{"formula": "ScIrCuSi2", "sg": "I-4m2", "xc": "r2SCAN", "absorptive part of the interband relative permittivity at 3 eV": 10, "absorptive part of the interband relative permittivity at 5 eV": 8.9}
{"formula": "LaY2ZrO", "sg": "P4/mmm", "xc": "r2SCAN", "absorptive part of the interband relative permittivity at 0.5 eV": 79, "absorptive part of the interband relative permittivity at 0.75 eV": 42, "absorptive part of the interband relative permittivity at 1 eV": 37, "absorptive part of the interband relative permittivity at 1.25 eV": 27, "absorptive part of the interband relative permittivity at 1.5 eV": 27, "absorptive part of the interband relative permittivity at 2 eV": 17}
{"formula": "Sc3Bi2Sb", "sg": "Immm", "xc": "r²SCAN+rVV10", "absorptive part of the interband relative permittivity at 0.5 eV": 6.6, "absorptive part of the interband relative permittivity at 0.75 eV": 5.9, "absorptive part of the interband relative permittivity at 1 eV": 14, "absorptive part of the interband relative permittivity at 1.25 eV": 17, "absorptive part of the interband relative permittivity at 1.5 eV": 18, "absorptive part of the interband relative permittivity at 2 eV": 17}
{"formula": "CaLaRh5As2", "sg": "P4/mmm", "xc": "r2SCAN", "absorptive part of the interband relative permittivity at 0.5 eV": 28, "absorptive part of the interband relative permittivity at 0.75 eV": 34, "absorptive part of the interband relative permittivity at 1 eV": 52, "absorptive part of the interband relative permittivity at 1.25 eV": 39, "absorptive part of the interband relative permittivity at 1.5 eV": 36, "absorptive part of the interband relative permittivity at 2 eV": 18}
{"formula": "YPtCuIn", "sg": "F-43m", "xc": "r2SCAN", "absorptive part of the interband relative permittivity at 3 eV": 7.6, "absorptive part of the interband relative permittivity at 5 eV": 7.4}
{"formula": "SrPb", "sg": "Cmcm", "xc": "r2SCAN", "absorptive part of the interband relative permittivity at 3 eV": 13, "absorptive part of the interband relative permittivity at 5 eV": 4.9}
{"formula": "Hf2Rh2Au", "sg": "P4/mbm", "xc": "r2SCAN", "absorptive part of the interband relative permittivity at 3 eV": 14, "absorptive part of the interband relative permittivity at 5 eV": 12}
{"formula": "SrRuPdAs2", "sg": "I-4m2", "xc": "r2SCAN", "absorptive part of the interband relative permittivity at 3 eV": 8.2, "absorptive part of the interband relative permittivity at 5 eV": 6.3}
{"formula": "HgInBr", "sg": "P4/nmm", "xc": "r²SCAN+rVV10", "absorptive part of the interband relative permittivity at 3 eV": 11, "absorptive part of the interband relative permittivity at 5 eV": 7.3}
{"formula": "CaNi2Ga2", "sg": "P4/nmm", "xc": "r2SCAN", "absorptive part of the interband relative permittivity at 0.5 eV": 115, "absorptive part of the interband relative permittivity at 0.75 eV": 58, "absorptive part of the interband relative permittivity at 1 eV": 32, "absorptive part of the interband relative permittivity at 1.25 eV": 23, "absorptive part of the interband relative permittivity at 1.5 eV": 17, "absorptive part of the interband relative permittivity at 2 eV": 14}
{"formula": "L10 MnIr", "sg": "P4/mmm", "xc": "r2SCAN", "absorptive part of the interband relative permittivity at 0.5 eV": 28, "absorptive part of the interband relative permittivity at 0.75 eV": 27, "absorptive part of the interband relative permittivity at 1 eV": 26, "absorptive part of the interband relative permittivity at 1.25 eV": 25, "absorptive part of the interband relative permittivity at 1.5 eV": 28, "absorptive part of the interband relative permittivity at 2 eV": 43}
{"formula": "Y2Pd2Sn", "sg": "C2/c", "xc": "r2SCAN", "absorptive part of the interband relative permittivity at 0.5 eV": 57, "absorptive part of the interband relative permittivity at 0.75 eV": 44, "absorptive part of the interband relative permittivity at 1 eV": 44, "absorptive part of the interband relative permittivity at 1.25 eV": 36, "absorptive part of the interband relative permittivity at 1.5 eV": 24, "absorptive part of the interband relative permittivity at 2 eV": 17}
{"formula": "La6SbAs3Se2", "sg": "C2/m", "xc": "r²SCAN+rVV10", "absorptive part of the interband relative permittivity at 0.5 eV": 1.8, "absorptive part of the interband relative permittivity at 0.75 eV": 0.69, "absorptive part of the interband relative permittivity at 1 eV": 0.47, "absorptive part of the interband relative permittivity at 1.25 eV": 0.28, "absorptive part of the interband relative permittivity at 1.5 eV": 0.54, "absorptive part of the interband relative permittivity at 2 eV": 4.9}
{"formula": "Sc2PO", "sg": "R-3m", "xc": "r2SCAN", "absorptive part of the interband relative permittivity at 3 eV": 6.7, "absorptive part of the interband relative permittivity at 5 eV": 5.6}
{"formula": "TiRhIrGa", "sg": "F-43m", "xc": "r2SCAN", "absorptive part of the interband relative permittivity at 3 eV": 19, "absorptive part of the interband relative permittivity at 5 eV": 11}
{"formula": "LaScAl", "sg": "P4/nmm", "xc": "r2SCAN", "absorptive part of the interband relative permittivity at 3 eV": 12, "absorptive part of the interband relative permittivity at 5 eV": 5.3}
{"formula": "NbCo", "sg": "Cmcm", "xc": "r2SCAN", "absorptive part of the interband relative permittivity at 0.5 eV": 69, "absorptive part of the interband relative permittivity at 0.75 eV": 47, "absorptive part of the interband relative permittivity at 1 eV": 57, "absorptive part of the interband relative permittivity at 1.25 eV": 44, "absorptive part of the interband relative permittivity at 1.5 eV": 36, "absorptive part of the interband relative permittivity at 2 eV": 32}
{"formula": "Ti6MnGe2", "sg": "P-62m", "xc": "r2SCAN", "absorptive part of the interband relative permittivity at 3 eV": 17, "absorptive part of the interband relative permittivity at 5 eV": 8.3}
{"formula": "Sr2CaGaO", "sg": "P4/mmm", "xc": "r²SCAN+rVV10", "absorptive part of the interband relative permittivity at 3 eV": 8.8, "absorptive part of the interband relative permittivity at 5 eV": 3.1}
{"formula": "BaAg4Sb2", "sg": "P4_2/mnm", "xc": "r2SCAN", "absorptive part of the interband relative permittivity at 3 eV": 13, "absorptive part of the interband relative permittivity at 5 eV": 5.9}
{"formula": "YPt4Sn12", "sg": "Im-3", "xc": "r2SCAN", "absorptive part of the interband relative permittivity at 3 eV": 14, "absorptive part of the interband relative permittivity at 5 eV": 6.1}
{"formula": "AsTe", "sg": "P-1", "xc": "r²SCAN+rVV10", "absorptive part of the interband relative permittivity at 0.5 eV": 3.8, "absorptive part of the interband relative permittivity at 0.75 eV": 3.7, "absorptive part of the interband relative permittivity at 1 eV": 4.9, "absorptive part of the interband relative permittivity at 1.25 eV": 7.1, "absorptive part of the interband relative permittivity at 1.5 eV": 9.6, "absorptive part of the interband relative permittivity at 2 eV": 15}
{"formula": "SrGa2Al", "sg": "Pnma", "xc": "r2SCAN", "absorptive part of the interband relative permittivity at 0.5 eV": 19, "absorptive part of the interband relative permittivity at 0.75 eV": 16, "absorptive part of the interband relative permittivity at 1 eV": 28, "absorptive part of the interband relative permittivity at 1.25 eV": 20, "absorptive part of the interband relative permittivity at 1.5 eV": 21, "absorptive part of the interband relative permittivity at 2 eV": 22}
{"formula": "La2Rh3CuSn4", "sg": "P-4m2", "xc": "r2SCAN", "absorptive part of the interband relative permittivity at 3 eV": 8.0, "absorptive part of the interband relative permittivity at 5 eV": 7.6}
{"formula": "TaMoSe2S2", "sg": "P-6m2", "xc": "r²SCAN+rVV10", "absorptive part of the interband relative permittivity at 0.5 eV": 0.88, "absorptive part of the interband relative permittivity at 0.75 eV": 2.1, "absorptive part of the interband relative permittivity at 1 eV": 1.1, "absorptive part of the interband relative permittivity at 1.25 eV": 1.5, "absorptive part of the interband relative permittivity at 1.5 eV": 1.9, "absorptive part of the interband relative permittivity at 2 eV": 4.1}
{"formula": "LaPtAu", "sg": "C2/m", "xc": "r2SCAN", "absorptive part of the interband relative permittivity at 0.5 eV": 57, "absorptive part of the interband relative permittivity at 0.75 eV": 28, "absorptive part of the interband relative permittivity at 1 eV": 23, "absorptive part of the interband relative permittivity at 1.25 eV": 18, "absorptive part of the interband relative permittivity at 1.5 eV": 15, "absorptive part of the interband relative permittivity at 2 eV": 13}
{"formula": "SrTaNbIr2", "sg": "I-4m2", "xc": "r2SCAN", "absorptive part of the interband relative permittivity at 0.5 eV": 30, "absorptive part of the interband relative permittivity at 0.75 eV": 40, "absorptive part of the interband relative permittivity at 1 eV": 28, "absorptive part of the interband relative permittivity at 1.25 eV": 16, "absorptive part of the interband relative permittivity at 1.5 eV": 14, "absorptive part of the interband relative permittivity at 2 eV": 14}
{"formula": "TiMoFe4", "sg": "F-43m", "xc": "r2SCAN", "absorptive part of the interband relative permittivity at 3 eV": 19, "absorptive part of the interband relative permittivity at 5 eV": 8.4}
{"formula": "AgAu2Zn", "sg": "Immm", "xc": "r2SCAN", "absorptive part of the interband relative permittivity at 0.5 eV": 55, "absorptive part of the interband relative permittivity at 0.75 eV": 37, "absorptive part of the interband relative permittivity at 1 eV": 25, "absorptive part of the interband relative permittivity at 1.25 eV": 11, "absorptive part of the interband relative permittivity at 1.5 eV": 13, "absorptive part of the interband relative permittivity at 2 eV": 6.5}
{"formula": "La4AgIn12", "sg": "Im-3m", "xc": "r2SCAN", "absorptive part of the interband relative permittivity at 0.5 eV": 83, "absorptive part of the interband relative permittivity at 0.75 eV": 73, "absorptive part of the interband relative permittivity at 1 eV": 59, "absorptive part of the interband relative permittivity at 1.25 eV": 48, "absorptive part of the interband relative permittivity at 1.5 eV": 38, "absorptive part of the interband relative permittivity at 2 eV": 20}
{"formula": "La2Cu3InGa4", "sg": "P-4m2", "xc": "r2SCAN", "absorptive part of the interband relative permittivity at 3 eV": 12, "absorptive part of the interband relative permittivity at 5 eV": 9.1}
{"formula": "Ba2Au3InSb4", "sg": "P-4m2", "xc": "r²SCAN+rVV10", "absorptive part of the interband relative permittivity at 0.5 eV": 26, "absorptive part of the interband relative permittivity at 0.75 eV": 16, "absorptive part of the interband relative permittivity at 1 eV": 16, "absorptive part of the interband relative permittivity at 1.25 eV": 18, "absorptive part of the interband relative permittivity at 1.5 eV": 18, "absorptive part of the interband relative permittivity at 2 eV": 15}